First-principles data

Calculations on a Pca2_1 ZrO₂ (100) slab in vacuum (6 cation layers) (polar axis c, 1×2 cell, bare, doped with 1 Ge for Zr per 51 Å² cell, dopants in the second cation layer) with r²SCAN+rVV10 (remark: this method missed its lab check; includes the doped film's leaving its phase; includes the doped film's leaving its phase with the dopants in the middle) yield a segregation energy from the film's middle (negative if favorable) of -0.015 eV per Ge.
With r²SCAN+rVV10, we obtain for a free-standing (-111) film of 6 cation layers cut from monoclinic (P21/c) Hf0.5Zr0.5O2 (Hf and Zr in alternate planes, bare, doped with 1 Ge for Hf per 44 Å² cell, dopants in the second cation layer) (remark: this method missed its lab check) a segregation energy from the film's middle (negative if favorable) of -0.042 eV per Ge.